1. Co$_{6}$Fe$_{3}$Si$_{3}$O$_{16}$ [C2, no. 5]: r²SCAN formation energy -1.84 eV per atom
2. RaInAlTe$_{4}$ [I$\bar{4}$, no. 82]: HSE06+D3 formation energy -0.88 eV per atom
3. CsFeGeO$_{4}$ [F$\bar{4}$3m, no. 216]: r2SCAN+U+rVV10 formation energy -1.83 eV per atom
4. CaV2O6 [Cm], no spin: r²SCAN formation energy -2.76 eV per atom; vs measured: CaV2O6 (C2/m): formation enthalpy = -2330 kJ/mol (298 K)
5. Ca$_{2}$EuNi$_{3}$Si$_{3}$ [P$\bar{6}$2m, no. 189]: GGA-PBE formation energy -0.52 eV per atom
6. PtGa2I8 [C2/m]: rev-vdW-DF2 formation energy -0.34 eV per atom
7. P$_{2}$I$_{7}$O$_{6}$Cl$_{5}$ [P1, no. 1]: r2SCAN+D4 formation energy -0.83 eV per atom
8. cubic copper(I) sulfide: r2SCAN+rVV10 formation energy -0.13 eV per atom; vs measured: Cu2S (chalcocite, P21/c): formation enthalpy = -80.115 kJ/mol, or -0.27678 eV/atom (298.15 K)